Simulation summary

amorphous TiSi2O6, one N2 molecule, at one cell's lowest site, centred 3.01 Å from the nearest atom of the undisturbed glass, closest contact N to O 2.95 Å by PBE0-D3(BJ) on r2SCAN+rVV10 geometries (remark: not checked against measurements; a learned potential made the glass) → solution energy (from the free gas, negative if bound) -0.28 eV
cubic BAs (F-43m), Sb on B's site, in its lowest form at each charge by r2SCAN (remark: not checked against measurements) → lowest principal value of the elastic dipole (positive if it expands the crystal) (charge 0) 19.5 eV, middle principal value of the elastic dipole (positive if it expands the crystal) (charge 0) 19.5 eV, highest principal value of the elastic dipole (positive if it expands the crystal) (charge 0) 27.9 eV
bare Ge(100) in the p(2×2) buckled-dimer reconstruction, surface Ge atom (bonded to 3 Ge, and to N of the adsorbate; 0.6 Å below the adsorbate-free surface's top heavy atom) beside the adsorbed product of the step Ta(NMe2)5 → Ta(NMe2)4* + NMe2*, adsorbed at an areal density of 0.78/nm² by PBEsol ΔSCF on r2SCAN+rVV10 geometries (remark: its lab check passed, but had no case like this; a 3p hole stands in for the 3d one; the product may have lower forms) → core-level Ge 3d5/2 binding energy (from the vacuum level of the adsorbate-free surface, calibrated to one measured line) 34.34 eV, core-level Ge 3d5/2 binding-energy shift (relative to the substrate's own line) 0.52 eV
As dangling bond (backed by two Ga and one As) with O in place of the As near the interface of Al2O3 on As-terminated GaAs(001), site in GaAs, distance to interface 2 = 1.2 Å, lower (001) face with As termination, next to Al2O3 by HSE06 (remark: one site in one model) → net spin moment (charge state -2) 0.00 μB, length of the O atom's shortest bond, to Ga (charge state -2) 1.815 Å, intrinsic atomic orbital (IAO) charge of the O atom (charge state -2) -0.80 e
gaseous SiCl3(OPh), name: trichloro(phenoxy)silane by binary-encounter-Bethe (BEB) theory on G0W0 levels//ωB97X-D3(BJ) (remark: not checked against measurements) → electron-impact ionization rate coefficient (Maxwellian electrons, kT = 2 eV) 5.9e-16 m³/s, electron-impact ionization rate coefficient (Maxwellian electrons, kT = 3 eV) 5e-15 m³/s, electron-impact ionization rate coefficient (Maxwellian electrons, kT = 5 eV) 3.4e-14 m³/s, electron-impact ionization rate coefficient (Maxwellian electrons, kT = 10 eV) 1.8e-13 m³/s
the aqueous cleavage of the Si-O bond of SiF3-OGa(OH)2(H2O) (a cluster model of a silicate of Ga) by water, 3 further explicit waters, in pure water, associative path by ωB97M-V/SMD//B3LYP-D4 (remark: this method missed its lab check; includes the metal's uptake of water; the metal may hold too few waters; forms with a further bridge, which can be much lower, were left out) → electronic energy of the product complex relative to the separated reactants -81.5 kJ/mol
oxygen vacancy near the a-Y2O3/a-SiO2 interface, site in the amorphous SiO2 film, 5.6 Å off interface 1, CN = 2 (Si) by HSE06 (remark: one site in one model; shallow levels aren't counted; includes a wider rearrangement of the stack) → stable charge with the Fermi level at the VBM of amorphous Y2O3 2 e, stable charge with the Fermi level at the CBM of amorphous Y2O3 0.00 e
AlN(10-10) + 8.6 Cl/nm² (adsorbed on the bare surface), lateral cell area of 0.93 nm² by r2SCAN+rVV10 (remark: a rebuilt layer, which a real surface needn't reach) → shift of the vacuum level from the unmodified surface (against the potential deep in the slab) 1.76 eV
Si–Si cleavage step in silicon wet etching by aqueous HF with H3O⁺ (cluster model SiHF2-SiH3), 1 M pre-complexed etchant, +3 explicit H2O, associative route by PBE0-D3(BJ)/SMD//B3LYP-D4 (remark: this method missed its lab check) → Gibbs energy of the reactant complex relative to the separated reactants (25 °C) 37.7 kJ/mol, Gibbs energy of the first transition state relative to the separated reactants (Si-F forms, 25 °C) 40.8 kJ/mol, Gibbs energy of the intermediate relative to the separated reactants (adduct, 25 °C) 42.2 kJ/mol, Gibbs energy of the second transition state relative to the separated reactants (Si-Si breaks and H transfer, 25 °C) 115.4 kJ/mol, Gibbs energy of the product complex relative to the separated reactants (25 °C) -65.8 kJ/mol
isolated tantalum adatom on the (111) surface of platinum subjected to 3% tensile biaxial strain by PBEsol → distance to the nearest Pt atom (at its lowest site) 2.36 Å, height above the clean surface's outermost atom (at its lowest site) 1.49 Å, Bader charge (at its lowest site) 1.36 e, magnitude of its Hirshfeld spin moment (at its lowest site) 0.00 μB, energy in the hcp hollow less that in the fcc hollow 0.028 eV
cubic GaSb (F-43m), P substituting for Sb at the Sb core of a 30° Shockley partial, Burgers vector 1/6⟨112⟩, line along ⟨110⟩, glide plane (111), core structure: glide set, with its core atoms paired along the line, one defect per 17.3 Å of line by HSE06 on r2SCAN geometries (remark: not checked against measurements; an electronic state is unsure) → most stable charge state (at the core, Fermi level at mid-gap) 0.00 e, most stable charge state (in the bulk, Fermi level at mid-gap) 0.00 e
Ge dangling bond (backed by two Si and one Ge) with added OH near the interface of SiO2 on relaxed Si0.5Ge0.5(001), located in Si0.5Ge0.5, interface 1 at a distance of 0.9 Å by r2SCAN (remark: one site in one model; one charge is only metastable; a lower structure may be missing; the passivant also bonds to other atoms; its rebonding leaves an atom further out short of a bond; the same calculation in HSE06 missed its lab check) → transition level above valence band of Si0.5Ge0.5 (+1/0) -0.69 eV